DFT results

| compound | symmetry | functional | remark | result |
|---|---|---|---|---|
| intermetallic MgAu2Zn | P4/mmm, tetragonal | r²SCAN | - | mean Mg Bader volume 5.4 Å³; mean Au Bader volume 24.0 Å³; mean Zn Bader volume 12.5 Å³ |
| intermetallic RuPd4Pt5 | P4/mmm, tetragonal | r²SCAN | - | electronic density of states N(E_F) with SO coupling 1.49 per eV per atom |
| Cs3NaO8 | I-42m, tetragonal | r²SCAN | - | formation energy per atom -0.89 eV per atom |
| C12H10Br2N2 | P2_1/c, monoclinic | r2SCAN+rVV10 | - | modulus of rigidity (G) 5.1 GPa; E-modulus 13.6 GPa; Poisson ratio 0.33; ρ_calc 2.03 g/cm^3; bulk modulus B 12.4 GPa; A_U 8.9 |
| Sr3Co2TiO9 (strontium cobalt titanium oxide) | C2, monoclinic | r2SCAN+U | - | magnitude of the Ti quadrupole coupling constant 10.2 MHz; highest-frequency Ti NQR line 2.01 MHz |
| intermetallic Sc3RuGa3Sn2 | P-62m, hexagonal | r²SCAN | - | unscreened Drude ħω_p 2.02 eV; minimum unscreened plasma energy over polarizations 1.76 eV; lowest plasmon frequency 14.79 eV; solar absorptivity of the opaque material 48 %; visible light transmittance of a 10 nm film 20 %; width of the photon-energy range with hyperbolic dispersion 0.00 eV |
| intermetallic BaAuInSn2 | I4mm, tetragonal | r²SCAN | metallic, and in good metals electrons carry most of the heat | Pugh's ductility index (B/G) 2.58; longitudinal acoustic velocity 3.22 km s⁻¹; transverse sound velocity 1.62 km s⁻¹; Debye sound velocity v_D 1.82 km s⁻¹; Debye temperature 178 K; amorphous limit of the lattice thermal conductivity 0.39 W/m·K |
| Sc6TeSe5 | C2/m, monoclinic | r²SCAN | - | formation energy per atom -1.71 eV per atom |
| epsilon-W2C | - | r²SCAN | - | W-5d N(E_F) per eV per W atom 0.71; C-2p N(E_F) per eV per C atom 0.13 |
| BaRuZnH6 (barium ruthenium zinc hydride) | P312, trigonal | r2SCAN + spin-orbit coupling | - | spin splitting of the valence band 180 meV; conduction-band spin splitting 5 meV |
| intermetallic Au3In | I4/mmm, tetragonal | r²SCAN | metallic, and in good metals electrons carry most of the heat | Wiedemann–Franz estimate of κ_e at T = 300 K 61 W/m·K; Pugh's ductility index (B/G) 7.12; longitudinal acoustic velocity 3.09 km s⁻¹; transverse sound velocity 1.06 km s⁻¹; Debye sound velocity v_D 1.21 km s⁻¹; Debye temperature 136 K; amorphous limit of the lattice thermal conductivity 0.42 W/m·K |
| intermetallic ZrAuZn2 | F-43m, cubic | r²SCAN | - | intensity reflection coefficient at 450 nm 47 %; intensity reflection coefficient at 550 nm 45 %; intensity reflection coefficient at 633 nm 53 %; intensity reflection coefficient at 650 nm 54 % |
| BiAuOTe | P4/nmm | HSE06 | - | calculated band gap 0.52 eV |
| intermetallic Sc2Co3Ir | R-3m, rhombohedral | r²SCAN | - | absorption cross section per unit volume of a small sphere in water from 400 to 700 nm 13 μm²/μm³; absorption cross section per unit volume of a small sphere in water from 700 to 1350 nm 3.9 μm²/μm³ |
| intermetallic Er2Mg | I4/mmm, tetragonal | r²SCAN | - | single-crystal elastic constant C11 73.7 GPa; single-crystal elastic constant C12 23.3 GPa; single-crystal elastic constant C13 38.9 GPa; single-crystal elastic constant C33 50.6 GPa; single-crystal elastic constant C44 47.1 GPa; single-crystal elastic constant C66 29.8 GPa |
| beta-ZnPrPO | R-3m, rhombohedral | HSE06 | 4f levels left out | calculated band gap 1.98 eV |
| ZrOF2 | Pnna, orthorhombic | r²SCAN | - | hole eff. mass (b direction) 0.81 mₑ |
| Ti9NbAl2 | P4/mmm | r²SCAN | - | absorption cross section per unit volume of a small sphere in water from 400 to 700 nm 14 μm²/μm³; absorption cross section per unit volume of a small sphere in water from 700 to 1350 nm 4.4 μm²/μm³ |
| C38H34N6O2 | P-1, triclinic | r2SCAN+rVV10 shifted to the HSE06 gap | - | principal refractive index at 589 nm (22° from b) 1.58; n at 589 nm along the indicatrix axis 41° from the crystallographic c axis 1.93; refractive index at 589 nm for light polarized at 43° to a 2.77 |
| Ba5Ag4In | P4/mmm | r²SCAN | - | In-site V_zz -9.81 ×10²¹ V/m²; EFG asymmetry parameter η at the In site 0.00; magnitude of the In quadrupole coupling constant 183 MHz; highest-frequency In NQR line 30.5 MHz |
| intermetallic VCoNiZn | P4mm, tetragonal | r²SCAN | - | V-3d N(E_F) per eV per V atom 1.34; Co-3d N(E_F) per eV per Co atom 0.38; Ni-3d N(E_F) per eV per Ni atom 0.59; Zn-3d N(E_F) per eV per Zn atom 0.012 |
| Sc2InGe (scandium indium germanide) | P2_1/m, monoclinic | r²SCAN | - | CIE L* 74; a* value -1; colour coordinate b* 3; chroma (C*_ab) 3 |
| intermetallic Ba3Au4Zn7 | C2/m, monoclinic | r²SCAN | - | modulus of rigidity (G) 17.2 GPa; E-modulus 45.8 GPa; Poisson ratio 0.33; ρ_calc 8.53 g/cm^3; bulk modulus B 39.6 GPa; A_U 1.9 |
| intermetallic SrAgAl | Pnma, orthorhombic | r²SCAN | - | absorption cross section per unit volume of a small sphere in water from 400 to 700 nm 19 μm²/μm³; absorption cross section per unit volume of a small sphere in water from 700 to 1350 nm 4.7 μm²/μm³ |
| intermetallic HfTaRu2 | Fm-3m, cubic | r²SCAN | - | Hf–Ru nearest-neighbor distance 2.76 Å; Ta–Ru nearest-neighbor distance 2.76 Å |
| intermetallic Hf2Pd2InBi | I-42d, tetragonal | r²SCAN | - | m_e* 0.53 mₑ |
| C6H6N4O2 | P-1, triclinic | r2SCAN+rVV10 | - | ∂E_g/∂p -49.2 meV/GPa; calculated ∂E_g/∂(ln V) 0.93 eV; calculated dE_g^dir/d ln V 1.09 eV; bulk modulus B 18.9 GPa |
| Y20Sn12C (yttrium tin carbide) | P2/m, monoclinic | r²SCAN | - | C-site V_zz 0.04 ×10²¹ V/m² |
| intermetallic Ca8Rh2Au | Cm, monoclinic | r²SCAN | - | Ca-3d N(E_F) per eV per Ca atom 0.38; Rh-4d N(E_F) per eV per Rh atom 0.19; Au-5d N(E_F) per eV per Au atom 0.035 |
| Ba11Bi9O30 (barium bismuth oxide) | P-1, triclinic | r²SCAN | - | electronic density of states N(E_F) with SO coupling 0.13 per eV per atom |
| FeCo4La2Sr3O15 | P1, triclinic | r2SCAN+U | - | ρλ product along the least favorable axis 134 ×10⁻¹⁶ Ω m²; spin polarisation of the current 100 % |
| BaCu2Zn | R-3m | r²SCAN | - | absorption cross section per unit volume of a small sphere in water from 400 to 700 nm 31 μm²/μm³; absorption cross section per unit volume of a small sphere in water from 700 to 1350 nm 6.1 μm²/μm³ |